Q: What does vdW-DF give for trigonal Zn2PtY3 in P-3m1, #164?
A: The ΔH_f is -0.76 eV/atom.

Q: What does rMS-RPBEl give for EuC2 in C2/c (remark: doubtful: it includes the strain energy of another functional's geometry)?
A: The ΔH_f is -0.12 eV/atom.
In experiments on EuC2 (phase not stated), the formation enthalpy is -38.3 kJ/mol (298 K).

Q: What does DFT (LDA) give for Hf4SnSe6Te4 in P3m1 (remark: doubtful: it includes the strain energy of another functional's geometry)?
A: The ΔH_f is -0.95 eV/atom.

Task: estimate the DFT (LDA) result for NbCo4Pt in F-43m (remark: doubtful: it includes the strain energy of another functional's geometry).
Answer: ΔH_f -0.25 eV/atom

Q: What does DFT (LDA) give for monoclinic ordered MoSe0.25Te1.75 in Pm, #6 (remark: doubtful: it includes the strain energy of another functional's geometry)?
A: The ΔH_f is -0.34 eV/atom.

Q: What does PET-OMat-S (machine-learned potential) give for monoclinic Ru5Cu2Ag in Cm, #8?
A: The ΔH_f is 0.32 eV/atom.

Q: What does PET-OMat-S (machine-learned potential) give for monoclinic LiGe2P3 in Cm, #8?
A: The ΔH_f is -0.12 eV/atom.

Q: What does DFT-r2SCAN give for tetragonal GeSiC in I-4m2, #119?
A: The ΔH_f is 0.32 eV/atom.

Task: estimate the DFT (LDA) result for trigonal Ge2CdBr6 in P-31m, #162.
Answer: ΔH_f -1.17 eV/atom

Task: estimate the PET-OMat-S (machine-learned potential) result for Pt5Ni4Cu in P4/mmm.
Answer: ΔH_f -0.10 eV/atom

Task: estimate the DFT-HSE06 result for hexagonal SnAl4C2Se in P-6m2, #187 (remark: doubtful: it includes the strain energy of another functional's geometry).
Answer: ΔH_f -0.13 eV/atom

Task: estimate the MACE-MPA-0 (machine-learned potential) result for tetragonal Pb4CdTe5 in I4/mmm, #139.
Answer: ΔH_f -0.40 eV/atom

Q: What does BEEF-vdW give for tetragonal Al8PdIrFe6 in I4/mmm, #139 (remark: doubtful: it includes the strain energy of another functional's geometry)?
A: The ΔH_f is -0.47 eV/atom.

Q: What does DFT-PBEsol give for cubic Mn7CaO12 in Im-3, #204 (remark: not the ground state)?
A: The ΔH_f is -1.89 eV/atom.

Q: What does r2SCAN-L give for VMo3SSe7 in Pm (remark: doubtful: it includes the strain energy of another functional's geometry)?
A: The ΔH_f is -0.74 eV/atom.

Task: estimate the DFT-r2SCAN result for tetragonal GaAuSe2 in P42/m, #84.
Answer: ΔH_f -0.44 eV/atom

Q: What does DFT-HSE06 give for tetragonal ordered Cd0.75Hg0.25S0.75Se0.25 in P4/mmm, #123 (remark: doubtful: it includes the strain energy of another functional's geometry)?
A: The ΔH_f is -0.44 eV/atom.

Task: estimate the DFT-PBEsol result for Hf2NbCo9 in R-3m.
Answer: ΔH_f -0.25 eV/atom

Task: estimate the DFT-r2SCAN result for trigonal AlZnNi4Zr2 in P-3m1, #164.
Answer: ΔH_f -0.53 eV/atom

Task: estimate the RPA@r2SCAN result for trigonal In3PAs2 in P-3m1, #164.
Answer: ΔH_f -0.08 eV/atom

Q: What does optB88-vdW give for La4CuAg2In in R-3m (remark: doubtful: it includes the strain energy of another functional's geometry)?
A: The ΔH_f is -0.28 eV/atom.

Q: What does vdW-DF-cx give for C4H6S in C2/c (remark: doubtful: it includes the strain energy of another functional's geometry)?
A: The ΔH_f is 0.08 eV/atom.

Task: estimate the r2SCAN+D4 result for rhombohedral BiIn2Se in R-3m, #166.
Answer: ΔH_f -0.24 eV/atom

Q: What does optB86b-vdW give for rhombohedral NiPt2Si3 in R3m, #160 (remark: doubtful: it includes the strain energy of another functional's geometry)?
A: The ΔH_f is -0.41 eV/atom.